Formula	Symmetry	Case	Theory	Remark	Formation enthalpy [eV]
Bi$_2$Ba$_5$O$_2$	P4/mmm, No. 123	neutral vacancy on the Bi sublattice (8-fold site), 36-atom cell, μ$_i$ = μ$_i$(pure element)	PBEsol	-	2.96
Zr$_3$YN$_4$	Cmmm, No. 65	neutral vacancy on the Zr sublattice (site 1 of 2), 32-atom cell, μ$_i$ = μ$_i$(pure element)	HSE06	doubtful: it includes the strain energy of another functional's geometry	4.21
Pd$_4$GeSe$_8$	R$\bar{3}$m, No. 166	neutral vacancy on the Pd sublattice (site 2 of 2), 26-atom cell, μ$_i$ = μ$_i$(pure element)	vdW-DF-C09	doubtful: it includes the strain energy of another functional's geometry	2.53
ordered AlP$_{0.2}$As$_{0.2}$Sb$_{0.6}$	R3m, No. 160	neutral vacancy on the As sublattice, 40-atom cell, μ$_i$ = μ$_i$(pure element)	PET-MAD-S 1.6 (machine-learned potential)	-	4.14
CoTa$_2$Ti$_2$	I4/mmm, No. 139	neutral Co-on-Ta antisite, 25-atom cell, μ$_i$ = μ$_i$(pure element)	WC	doubtful: it includes the strain energy of another functional's geometry	-0.66
Bi3SbSTe5	Cm	neutral Bi vacancy (site 2 of 3), 30-atom cell, from the pure elements	PBEsol+D3(BJ)	doubtful: it includes the strain energy of another functional's geometry	3.31
RhRuBaP$_2$	I$\bar{4}$m2, No. 119	neutral vacancy on the P sublattice, 25-atom cell, μ$_i$ = μ$_i$(pure element)	SOGGA	doubtful: it includes the strain energy of another functional's geometry	3.82
ScY$_3$La$_3$Se$_8$	R$\bar{3}$m, No. 166	neutral Sc-on-Se antisite (5-fold site), 30-atom cell, μ$_i$ = μ$_i$(pure element)	r²SCAN	-	4.61
InGa4P2As3	I-4m2	neutral Li interstitial, 50-atom cell, from the pure elements	PET-OMAD-S (machine-learned potential)	-	-0.67
ordered In$_{0.25}$Ga$_{0.75}$P$_{0.25}$As$_{0.75}$	R3m, No. 160	neutral As-on-P antisite, 32-atom cell, μ$_i$ = μ$_i$(pure element)	r²SCAN+rVV10	-	-0.01
AlNi$_3$Y$_2$Si$_4$	P$\bar{4}$m2, No. 115	neutral interstitial Al, 30-atom cell, μ$_i$ = μ$_i$(pure element)	N12	doubtful: it includes the strain energy of another functional's geometry	2.73
SnKFBr$_2$	P2$_1$/m, No. 11	neutral interstitial F, 30-atom cell, μ$_i$ = μ$_i$(pure element)	r²SCAN	doubtful: it includes the strain energy of another functional's geometry	-1.65